Q: What does PBE with spin-orbit coupling in second variation give for Mn₄Ni₃Pt in P4/mmm?
A: The magneto-crystalline anisotropy coefficient K within GGA-PBE is 1.61 MJ/m³, the E_MCA per magnetic atom from DFT-PBE is 0.150 meV and the μ_orb(PBE) of the highest-moment atom is 0.021 μB.

Task: estimate the PBE with spin-orbit coupling in second variation result for CrWF₆ in C2/m.
Answer: magneto-crystalline anisotropy coefficient K within GGA-PBE 7.19 MJ/m³, E_MCA per magnetic atom from DFT-PBE 2.503 meV and μ_orb(PBE) of the highest-moment atom -0.013 μB

Task: estimate the PBE with spin-orbit coupling in second variation result for Ni7Pd in P4/mmm.
Answer: magneto-crystalline anisotropy coefficient K within GGA-PBE -0.05 MJ/m³, E_MCA per magnetic atom from DFT-PBE -0.004 meV and μ_orb(PBE) of the highest-moment atom 0.050 μB

Q: What does PBE with spin-orbit coupling in second variation give for Mn3Ni4Cu2Al3 in Immm?
A: The magneto-crystalline anisotropy coefficient K within GGA-PBE is 0.01 MJ/m³, the E_MCA per magnetic atom from DFT-PBE is 0.001 meV and the μ_orb(PBE) of the highest-moment atom is 0.012 μB.